Computed values

We ran DFT-PBEsol on Cu2GeSe3 in Cm and found that its near-Fermi-level density of states (DOS, window half-width ≈ 0.4 eV) is 0.397 states/eV per atom, its G_VRH is 17.13 GPa, its VRH Young's modulus is 47.45 GPa, its νH is 0.385, its polycrystalline longitudinal sound velocity is 4.020 km/s and its speed of sound (shear waves, polycrystal) is 1.740 km/s. Experimentally, Cu2GeSe3 (Imm2) has a transverse speed of sound of 2.41 km/s (298 K, ultrasonic). Experimentally, Cu2GeSe3 (high-temperature cubic, F-43m) has a longitudinal speed of sound of 4.02 km/s (polycrystal, ultrasonic). When Pd8CuAuIn6 in I4/mmm (-0.5% uniaxial strain along [100]) is calculated with DFT-r2SCAN, the near-Fermi-level density of states (DOS, window half-width ≈ 0.4 eV) is 0.327 states/eV per atom, the elastic strain energy is 0.062 meV/atom and the σ_uniaxial (tensile > 0) is -0.408 GPa. When monoclinic AgPb₂As₃ in Cc, No. 9 (using the AgGe₂As₃ cell parameters) is calculated with DFT-r2SCAN, the near-Fermi-level density of states (DOS, window half-width ≈ 0.4 eV) is 0.431 states/eV per atom. We ran SG4 on orthorhombic CaCu₂O₃ in Pmmn, No. 59 and found that its near-Fermi-level density of states (DOS, window half-width ≈ 0.4 eV) is 0.288 states/eV per atom.